compound, space group, system, method, remark, result
3C-silicon carbide, -, "Sb_C, charge +1, no free-carrier scattering, 1e20 defects/cm³", PBEsol (partly with r2SCAN force constants) + T-matrix and Boltzmann transport, the same calculation in r2SCAN missed its lab check on dopants that give free carriers, average defect scattering rate of 2 THz phonons from mass contrast alone 1.6 ns⁻¹; average defect scattering rate of 3 THz phonons from mass contrast alone 14 ns⁻¹; average defect scattering rate of 4 THz phonons from mass contrast alone 130 ns⁻¹; average defect scattering rate of 6 THz phonons from mass contrast alone 210 ns⁻¹; average defect scattering rate of 8 THz phonons from mass contrast alone 75 ns⁻¹; average defect scattering rate of 12 THz phonons from mass contrast alone 87 ns⁻¹
alpha-beryllium oxide, -, "P_Be, charge +3, no free-carrier scattering, 1e20 defects/cm³", PBEsol (partly with r2SCAN force constants) + T-matrix and Boltzmann transport, "the same calculation in r2SCAN missed its lab check on dopants that give free carriers; from a small supercell, whose images affect the defect strongly; the force constants are rough", average defect scattering rate of 3 THz phonons from mass contrast alone 0.38 ns⁻¹; average defect scattering rate of 4 THz phonons from mass contrast alone 1.4 ns⁻¹; average defect scattering rate of 6 THz phonons from mass contrast alone 14 ns⁻¹; average defect scattering rate of 8 THz phonons from mass contrast alone 94 ns⁻¹; average defect scattering rate of 12 THz phonons from mass contrast alone 52 ns⁻¹; average defect scattering rate of 16 THz phonons from mass contrast alone 79 ns⁻¹
diamond cubic Si, Fd-3m, "Ti on Si's site, neutral, 1e20 defects/cm³", HSE06 (partly with r2SCAN force constants) + T-matrix and Boltzmann transport, "the same calculation in r2SCAN missed its lab check; from a small supercell, whose images affect the defect strongly", average defect scattering rate of 1 THz phonons from mass contrast alone 0.013 ns⁻¹; average defect scattering rate of 1.5 THz phonons from mass contrast alone 0.075 ns⁻¹; average defect scattering rate of 2 THz phonons from mass contrast alone 0.29 ns⁻¹; average defect scattering rate of 3 THz phonons from mass contrast alone 3.2 ns⁻¹; average defect scattering rate of 4 THz phonons from mass contrast alone 21 ns⁻¹; average defect scattering rate of 6 THz phonons from mass contrast alone 15 ns⁻¹
ZnInGaO4 (indium gallium zinc oxide), "R3m, No. 160", "Fe_Ga, ordered model, neutral, 5 unpaired electrons, 1e20 defects/cm³", HSE06 (partly with r2SCAN force constants) + T-matrix and Boltzmann transport, "the same calculation in r2SCAN missed its lab check; leaves out scattering by the defect's spin or reorientation; the real, disordered material conducts heat much less well", average defect scattering rate of 0.5 THz phonons from mass contrast alone 0.00021 ns⁻¹; average defect scattering rate of 1 THz phonons from mass contrast alone 0.0032 ns⁻¹; average defect scattering rate of 1.5 THz phonons from mass contrast alone 0.017 ns⁻¹; average defect scattering rate of 2 THz phonons from mass contrast alone 0.050 ns⁻¹; average defect scattering rate of 3 THz phonons from mass contrast alone 0.082 ns⁻¹; average defect scattering rate of 4 THz phonons from mass contrast alone 0.56 ns⁻¹
monoclinic zirconium dioxide, -, "As_Zr, charge -1, no free-carrier scattering, 1e20 defects/cm³", HSE06 (partly with r2SCAN force constants) + T-matrix and Boltzmann transport, the same calculation in r2SCAN missed its lab check on dopants that give free carriers; the host's anharmonic force constants fit less well than usual, average defect scattering rate of 1.5 THz phonons from mass contrast alone 0.016 ns⁻¹; average defect scattering rate of 2 THz phonons from mass contrast alone 0.051 ns⁻¹; average defect scattering rate of 3 THz phonons from mass contrast alone 0.36 ns⁻¹; average defect scattering rate of 4 THz phonons from mass contrast alone 1.4 ns⁻¹; average defect scattering rate of 6 THz phonons from mass contrast alone 4.5 ns⁻¹; average defect scattering rate of 8 THz phonons from mass contrast alone 4.3 ns⁻¹
zincblende Ge0.5Si0.5, -, "Pb_Si, ordered model, neutral, 1e20 defects/cm³", HSE06 (partly with r2SCAN force constants) + T-matrix and Boltzmann transport, "the same calculation in r2SCAN missed its lab check; the real, disordered material conducts heat much less well", average defect scattering rate of 0.5 THz phonons from mass contrast alone 0.062 ns⁻¹; average defect scattering rate of 1 THz phonons from mass contrast alone 1.4 ns⁻¹; average defect scattering rate of 1.5 THz phonons from mass contrast alone 16 ns⁻¹; average defect scattering rate of 2 THz phonons from mass contrast alone 220 ns⁻¹; average defect scattering rate of 3 THz phonons from mass contrast alone 55 ns⁻¹; average defect scattering rate of 4 THz phonons from mass contrast alone 39 ns⁻¹
wurtzite AlN, P63mc, "H on N's site, charge +2, no free-carrier scattering, 1e20 defects/cm³", r2SCAN + T-matrix and Boltzmann transport, this method missed its lab check on dopants that give free carriers, average defect scattering rate of 2 THz phonons from mass contrast alone 0.024 ns⁻¹; average defect scattering rate of 3 THz phonons from mass contrast alone 0.12 ns⁻¹; average defect scattering rate of 4 THz phonons from mass contrast alone 0.35 ns⁻¹; average defect scattering rate of 6 THz phonons from mass contrast alone 1.6 ns⁻¹; average defect scattering rate of 8 THz phonons from mass contrast alone 7.4 ns⁻¹; average defect scattering rate of 12 THz phonons from mass contrast alone 6.0 ns⁻¹
zincblende boron nitride, -, "Mo_B, charge +1, 2 unpaired electrons, no free-carrier scattering, 1e20 defects/cm³", HSE06 (partly with r2SCAN force constants) + T-matrix and Boltzmann transport, "the same calculation in r2SCAN missed its lab check on dopants that give free carriers; leaves out scattering by the defect's spin or reorientation; from a small supercell, whose images affect the defect strongly", average defect scattering rate of 3 THz phonons from mass contrast alone 1.4 ns⁻¹; average defect scattering rate of 4 THz phonons from mass contrast alone 6.1 ns⁻¹; average defect scattering rate of 6 THz phonons from mass contrast alone 130 ns⁻¹; average defect scattering rate of 8 THz phonons from mass contrast alone 580 ns⁻¹; average defect scattering rate of 12 THz phonons from mass contrast alone 82 ns⁻¹; average defect scattering rate of 16 THz phonons from mass contrast alone 61 ns⁻¹